{"compound": "(-111) face of monoclinic-phase HfO2 hydroxylated to 2.3 terminal and 2.3 bridging OH nm⁻² with 2.3 coadsorbed H2O nm⁻²", "system": "Cl atom (in Cl4Si2; bonded to Si; one of 4 alike) of reacted Si2Cl6 (split into Cl4Si2 (on O) and 2 × Cl (on Hf)), at a coverage of 0.76/nm²", "method": "PBEsol ΔSCF on r²SCAN+rVV10 geometries", "remark": "not checked against measurements; other products may be lower", "Cl 2p3/2 binding energy shift relative to Cl bonded to Si in gas-phase Si2Cl6 [eV]": -1.95}